First-principles data

compound & space group & system & theory & remark & result \\
\hline
sodium octafluorotantalate (Na$_3$TaF$_8$) & C2/c, no. 15 & (100) in-plane biaxial strain of -1% & GW (G₀W₀@PBE) & - & calculated band-gap energy 9.1 eV \\
calcium metaborate (CaB$_2$O$_4$) & Cccm, no. 66 & - & MACE-MPA-0 (machine-learned potential) & without LO-TO splitting & highest optical phonon frequency at Γ 1118 cm-1 \\
LaIrSbO$_6$ & P312, no. 149 & (0001) in-plane biaxial strain of -4.5% & r2SCAN & - & net magnetic moment μ 0.1 μB/atom \\
Y2Pt4ZnPb3 & P-4m2 & - & SCAN & - & DOS near E$_F$ (about ±0.2 eV) 0.439 states/eV per atom \\
IrRhZnAl & P4222 & - & r2SCAN & - & energy relative to the F$\bar{4}$3m ordering 2.713 meV/atom \\
TaCr4Al3 & P4/mmm & - & MACE-MPA-0 (machine-learned potential) & - & atomic volume 14 A^3/atom \\
TaFeCo4 & F-43m & - & PET-OMat-S (machine-learned potential) & - & lowest zone-centre optic mode frequency (negative when imaginary) 60.73 cm-1 \\
ZrNbSnS$_6$ & P3m1, no. 156 & - & rev-vdW-DF2 & - & atomic volume 21 A^3/atom \\